Calculated properties

SrCrF4 (I4/mcm), metal: Sr, role: anode / r²SCAN+U / mean discharge potential against strontium with a lower cut-off of 0.05 V: 2.27 V / specific capacity Q for Sr at potentials ≥ 0.05 V: 249 mAh/g / volume change on Sr uptake down to 0.05 V: 25 %